Q: What does r2SCAN ΔSCF on r2SCAN+rVV10 geometries give for a surface Y atom (bonded to 5 O, and to C of the adsorbate; 0.9 Å below the adsorbate-free surface's top heavy atom) beside reacted SiMe3Cl (split into C3H9Si (on O and Y) and Cl (on Y)) on Y2O3(111) (bixbyite, clean surface) (at a coverage of 0.52/nm²) (remark: its lab check passed, but had no case like this; its calibration, in a metal, may not carry over; other products may be lower; less sure for a transition metal in a compound)?
A: The E_B(Y 3d5/2) (adsorbate-free surface E_vac = 0, calibrated to one experimental line) is 161.16 eV.

Q: What does HSE06 give for the S_O-S_O complex in monoclinic hafnium oxide (P2_1/c) (charge -1, spin 1/2, on the O site with 3 Hf at a mean 2.08 Å and the O site with 3 Hf at a mean 2.08 Å, about C1 symmetry, nucleus: S with 4 Hf at 2.40 to 3.09 Å and 1 O at 2.72 Å, part of the defect, 2.41 Å from the atom with the most spin)?
A: The ³³S nuclear quadrupole coupling constant is -6.49 MHz, the η is 0.75, the Voronoi spin population of the atom is 0.013 electrons, the p contribution to the site's PAW-sphere spin magnetisation is -0.003 electrons and the integrated d spin density inside the atomic PAW sphere is 0.004 electrons.

Task: estimate the r2SCAN+rVV10 result for a surface O atom (bonded to H and Zr, and to In of the adsorbate; accepting an H bond from O; 0.3 Å below the adsorbate-free surface's top heavy atom) beside the adsorbed product of the step O-H* + InMe3 → O-InMe2* + CH4 on hydroxyl-covered m-ZrO2(-111) with terminal OH at 2.3/nm², bridging OH at 2.3/nm² and H2O at 2.3/nm² (at a coverage of 0.75/nm²) (remark: the product may have lower forms).
Answer: interatomic distance between bonded O and H atoms 0.97 Å, interatomic distance between bonded O and Zr atoms 2.19 Å, surface–adsorbate O–In bond length 2.21 Å and length of the hydrogen bond accepted from oxygen, measured between H and the acceptor 2.01 Å

Task: estimate the harmonic transition-state theory on optB88-vdW//rev-vdW-DF2 result for the reaction SiH2I2* → SiH2I* + I* on Co/Si-terminated CoSi(100) precovered with 5.1 I per nm² (1.17 nm² cell) (remark: the same calculation in rev-vdW-DF2 missed its lab check on clean surfaces' barriers; the layer rearranges into a higher form than its reference, and a lower one may exist; the search may have missed a lower arrangement of the layer; only an estimate, as no saddle converged).
Answer: 300 °C reverse rate constant per site at unit coverages, log10(k/s⁻¹) 9.6

Task: estimate the LC-ωPBE-D3(BJ)/SMD//B3LYP-D4 result for aqueous HF2⁻-induced Si–Si bond cleavage in Si(OH)3–SiH2CH3, a cluster model for Si:C (plus 3 explicit H2O, etchant conc. 1 M, proceeding associatively) (remark: this method missed its lab check).
Answer: ΔG‡ at 25 °C (maximum rise in G from the reactants or any prior minimum) 109.6 kJ/mol and log10 of the per-bond transition state theory rate in s⁻¹ at 25 °C in 1 M etchant -6.4

Q: What does r2SCAN give for an O atom (bonded to 4 Zn; 3.81 Å from the defect) at interstitial H (charge -1; as H on metal; nearest metals Zn at 1.6 Å, Zn at 1.8 Å, Zn at 2.7 Å, Zn at 3.0 Å and Ga at 3.1 Å) in amorphous In-Ga-Zn-O (In:Ga:Zn = 1:1:4) (remark: such values missed their lab check; a learned potential made the glass; usually not the lowest form at this charge)?
A: The ¹⁷O quadrupole coupling constant (C_Q) is 1.92 MHz and the quadrupole asymmetry parameter η is 0.74.

Task: estimate the ωB97M-V//ωB97X-D3(BJ) result for the reactant complex of the gas-phase protolysis Ir(MeCp)(chd) + HBr → Ir(chd)Br + MeCpH (singlet; MeCpH: 1-methylcyclopentadiene, chd: 1,3-cyclohexadiene) (remark: not checked against measurements).
Answer: enthalpy change from the free reactants at 298 K -25.8 kJ/mol

Q: What does ωB97M-V/SMD//B3LYP-D4 give for In–P bond oxidation in InCl2(H2O)-PH2 (InP cluster model) by aqueous Br2 (3 more waters included explicitly, 1 mol dm⁻³ etchant, oxidation proceeds stepwise) (remark: this method missed its lab check; rough, as its top isn't a saddle; the metal has fewer neighbors than in many solids, so may react far more easily than its film; the metal may hold too few waters; ωB97M-V's barriers on metals are below measured ones)?
A: The gas-phase electronic energy term in the Gibbs free energy barrier ΔG‡ at 25 °C is -93.2 kJ/mol, the implicit solvation contribution to the free energy barrier at 25 °C is 44.1 kJ/mol and the thermal enthalpy contribution to the Gibbs free energy of activation at 25 °C is -1.4 kJ/mol.

Q: What does HSE06+rVV10 on r2SCAN+rVV10 geometries give for single Ca atom on freestanding 1T-PtSe2 monolayer with one Se vacancy in the top Se layer (remark: not checked against measurements)?
A: The permeation barrier through the sheet from the upper side, relative to the adsorption site where the atom lands is 2.48 eV and the activation energy for passing through the sheet from below, starting from the landing site is 2.18 eV.

Task: estimate the ωB97M-V/SMD//B3LYP-D4 result for the first-formed intermediate in the aqueous reaction of HF with the GeO2 model cluster Ge(OGeH3)2(OH)-OGeH3 that cleaves the germanium–oxygen bond (3 further explicit waters, etchant at 1 mol/L, associative path; at this point: adduct).
Answer: Wiberg index of the scissile Ge–O bond to the leaving group 0.71, charge of the central Ge in Knizia's intrinsic atomic orbital scheme 1.72 e, leaving-oxygen IAO charge -0.91 e and Ge–F Wiberg index for the newly created bond 0.42

Task: estimate the PBEsol result for the band of the Si-O stretch of OH bonded to Hf and Si (one mode per cell) at the reacting site before the step O-HfCl3* + H2 → O-HfHCl2* + HCl (earlier: HfCl4 binds at O-H and loses Cl as HCl) on OH-terminated α-cristobalite SiO2(101) with 4.9 single Si-OH groups per nm² (1.6 nm² surface cell) (remark: such values missed their lab check in r2SCAN+rVV10; less sure, as it couples to atoms that were held).
Answer: ν̃_harm 807 cm-1

Task: estimate the r2SCAN result for an O atom (neighbours Zn at 1.91 Å (which has 4 O), In at 2.07 Å (5 O), In at 2.15 Å (4 O); 3.46 Å from the defect) at an O vacancy (charge 0; the missing O was bonded to 3 In and 1 Zn; nearest metals In at 1.9 Å, In at 2.2 Å, Zn at 2.5 Å, In at 2.6 Å and Ga at 3.2 Å) in amorphous In-Ga-Zn-O (In:Ga:Zn = 4:1:1) (remark: such values missed their lab check; a learned potential made the glass).
Answer: ¹⁷O quadrupole coupling constant (C_Q) 4.86 MHz and quadrupole asymmetry parameter η 0.33